First-principles data

crystal; case; theory; remark; result
gaseous SeH(OMe); name: hydrido(methoxo)selenium; binary-encounter-Bethe (BEB) theory on Hartree-Fock orbitals with an ωB97M-V threshold; not checked against measurements; "peak total electron-impact ionization cross section 8.53 Å²; electron energy at the peak of the ionization cross section 73 eV"
amorphous indium gallium zinc oxide with an atomic ratio of In:Ga:Zn = 2:1:2; "O atom (bonded to 3 In and 1 Zn; 2.54 Å from the defect) at an O vacancy holding two H (charge 0; as two H on metals; the missing O was bonded to 2 In and 2 Zn; nearest metals In at 2.2 Å, In at 2.2 Å, Zn at 2.6 Å, Zn at 3.1 Å and In at 3.7 Å)"; DFT (r2SCAN); "such values missed their lab check; a learned potential made the glass"; "quadrupole coupling C_Q of ¹⁷O 1.59 MHz; field-gradient asymmetry η 0.28"
cassiterite (stannic oxide); nickel-on-tin substitution, charge-neutral; DFT (r2SCAN); -; "on-site force constant of Ni (softest direction) 21.5 eV/Å²; on-site force constant of Ni (intermediate direction) 24.6 eV/Å²; on-site force constant of Ni (stiffest direction) 30.0 eV/Å²"
reaction Ti(CH3NCH2)(N(CH3)2)2(Cp)* → Ti(N(CH3)2)2(Cp)* + CH3NCH2* on Al-terminated γ-TiAl(110); -; rev-vdW-DF2; the program warned about an electronic state; "Ti-N distance in the transition state (breaking bond) 2.92 Å; magnitude of the transition state's imaginary frequency (rigid slab) 49 cm-1; net Bader charge on the adsorbate in the transition state -2.06 e; zero-point correction to the forward barrier -0.02 eV"